H-Si(110) surface with each top Si atom singly terminated, etch step (*Si)(*SiH)SiF2 + HF(g) + HF(g) → (*SiH)SiF3 + *SiH + HF(g) (HF breaking the Si-Si back bond, with a second HF as the proton's relay; once the site has reacted with 1 HF), supercell cross-section 1.25 nm²; r2SCAN+rVV10 (remark: the relay never takes the proton); zero-point correction to the activation barrier (from the adsorbed state): -0.12 eV; zero-point correction to the transition-state energy (relative to the separated reactants): 0.03 eV
beta-gallium(III) oxide (C2/m, no. 12), indium atom occupying a gallium lattice site neighboring a zinc atom occupying a gallium lattice site, charge 0, spin 1/2, on the Ga site with 4 O at a mean 1.84 Å and the Ga site with 6 O at a mean 2.00 Å, about Cs symmetry, nucleus: Ga with 6 O at 1.92 to 2.08 Å, 2.05 Å from the atom with the most spin, mean of 2 alike; DD-PBE0 on HSE06 geometries; quadrupole coupling eQVzz/h of ⁶⁹Ga: 15.1 MHz; net spin on the atom (in its Voronoi cell): -0.006 electrons
bare, unpassivated (001) surface of the C54 polymorph of TiSi2, surface Si atom (bonded to 2 Si and 4 Ti, and to C of the adsorbate; 0.1 Å below the adsorbate-free surface's top heavy atom) beside intact adsorbed CH2, 0.64 nm⁻² coverage; r2SCAN on r2SCAN+rVV10 geometries (remark: the thin slab distorts; the surface is metastable, as it has a lower form); Bader charge of Si (ground state): 0.10 e; Bader charge of Si (with the core hole, counting its charge): -0.66 e
subsurface interstitial O under the Co/Si-terminated CoSi(100) surface, the most weakly bound atom of an adsorbed layer of 10.3 O atoms/nm² (8 per cell), with the others left on the surface, most stable site 2.15 to 4.3 Å deep; BEEF-vdW on rescaled rev-vdW-DF2 geometries (remark: the same calculation in rev-vdW-DF2 missed its lab check on pure metals; reference state: metastable, as a structure with a displaced host atom lies lower); energy relative to O on the surface: 2.87 eV
Si2N2O on Si(001), Si dangling bond (backed by three Si, a centre of the Pb family) with N in place of the Si near the interface, 0.9 angstroms inside the silicon from interface 1; HISS (remark: one site in one model; not checked against measurements); passivation reaction energy (negative if exothermic) exchanging atoms with N2 molecules and Si (Fermi level at mid-gap of Si): 0.79 eV
cleavage of the Si–Si bond in the Si cluster model Si(SiH3)(OH)2-SiH3 by aqueous HF2⁻, with 6 extra explicit water molecules and 1 M etchant, via an associative route; ωB97M-V/SMD//B3LYP-D4 (remark: this method missed its lab check); Gibbs energy of the product complex relative to the separated reactants (25 °C): -110.1 kJ/mol
substitutional Sn at the Si site 0.7 Å below the Si/Ti-terminated TiSi(210) surface, b < c < a setting; RPBE on rescaled rev-vdW-DF2 geometries (remark: the same calculation in rev-vdW-DF2 missed its lab check on pure metals); substitution energy (Sn taken from solid α-Sn, Si returned to solid Si): 0.99 eV; segregation energy (from the like site 5.0 Å deep, negative if this site is favored): -1.06 eV
isolated Pd atom on 2×1-reconstructed Ge(100) with each dimer atom capped by one H; r2SCAN+rVV10 (remark: this method missed its lab check on metal adatoms; one such structure, met by chance); adsorption energy from the free atom, once it has entered or rearranged the surface: -3.563 eV